Computed values

hybrid DFT (HSE06) predicts that tetragonal BeCd₄S₅ (I-4) ((001) biaxial strain, ε = +0.75%) has a perpendicular strain ε⊥ along the (001) normal of -0.957 %. DFT (r2SCAN) gives tetragonal TaNi₆Cd (P4/mmm) ((001) biaxial strain, ε = -2%) a perpendicular strain ε⊥ along the (001) normal of 2.498 %. DFT (r2SCAN) gives tetragonal AgCuPS₄ (I-4) ((001) biaxial strain, ε = +0.75%) a perpendicular strain ε⊥ along the (001) normal of -1.144 %. DFT (r2SCAN) predicts that tetragonal Ta₇Mo (P4/mmm) ((001) biaxial strain, ε = +1%) has a perpendicular strain ε⊥ along the (001) normal of -1.231 %. DFT-PBEsol predicts that TbCuAs2 (P4/nmm) (+1.5% biaxial strain in the (001) plane) has a perpendicular strain ε⊥ along the (001) normal of -1.474 %. DFT (r2SCAN) predicts that Cs2AgCuBr6 (I4/mmm) (+2% biaxial strain in the (001) plane) has a perpendicular strain ε⊥ along the (001) normal of -0.885 %. DFT (r2SCAN) gives tetragonal YCu₂O₄ (I4₁/a) ((001) biaxial strain, ε = +3%) a perpendicular strain ε⊥ along the (001) normal of -1.735 %. hybrid DFT (HSE06) predicts that tetragonal NaNbWO₆ (P-42₁m) ((001) biaxial strain, ε = +0.5%) has a perpendicular strain ε⊥ along the (001) normal of -0.441 %. DFT (r2SCAN) gives FePt2Ni (P4/mmm) (-0.75% biaxial strain in the (001) plane) a perpendicular strain ε⊥ along the (001) normal of 0.876 %. DFT (r2SCAN) gives tetragonal Y₃ZrRh₄ (P4/mmm) ((001) biaxial strain, ε = -1%) a perpendicular strain ε⊥ along the (001) normal of 0.836 %. DFT-PBEsol predicts that tetragonal Ru₆CoNi₃ (P4mm) ((001) biaxial strain, ε = -1.2%) has a perpendicular strain ε⊥ along the (001) normal of 1.400 %. DFT (r2SCAN) gives Mg5NiIn (P4/mmm) (-0.75% biaxial strain in the (001) plane) a perpendicular strain ε⊥ along the (001) normal of 1.042 %. DFT (r2SCAN) gives tetragonal La₂Hf₂O₅Se₂ (I4/mmm) ((001) biaxial strain, ε = +0.75%) a perpendicular strain ε⊥ along the (001) normal of -0.775 %. DFT (r2SCAN) gives tetragonal Y₂Pd₃ZnSi₄ (P-4m2) ((001) biaxial strain, ε = -1%) a perpendicular strain ε⊥ along the (001) normal of 1.729 %. DFT (r2SCAN) gives tetragonal ZrNiGe₄ (P4/mmm) ((001) biaxial strain, ε = -1%) a perpendicular strain ε⊥ along the (001) normal of 0.905 %. DFT-PBEsol gives Fe5Ga2Si (I4/mmm) (-0.75% biaxial strain in the (001) plane) a perpendicular strain ε⊥ along the (001) normal of 0.817 %.